Compound; Space group; Case; Theory; Remark; Result
Cs2Pd3Se4; Fmmm; -; r²SCAN+rVV10; -; total magnetic moment per atom 0.0 Bohr magnetons per atom
Mg3Hg2Se5; C2; (30-1) surface; r²SCAN+rVV10; -; IP 6.1 eV
CaNi2F6; Pbcn; (311) facet; DFT-r2SCAN; -; specific surface energy 0.7 J/m^2
BaCe2O4; Pnma; (001) facet; DFT-r2SCAN; on (001), with the saddle 0.27 eV below the gas; NH3 dissociation barrier starting from the gas-phase molecule at the r2SCAN level 0.00 eV
CaMg11Al; C2/m; -; DFT-r2SCAN; -; average energy of a set of vacancies 0.84 eV
ordered Hf0.5Ti1.5C; P-3m1; (20-21) facet; DFT-r2SCAN; -; specific surface energy 2.1 J/m^2
Zn3Sn4VP16O48; P2; -; DFT-r2SCAN; -; V/N 13 Å³/atom
Rh4Be3Si; I4/mmm; (116) facet; DFT-r2SCAN; -; work function φ 4.7 eV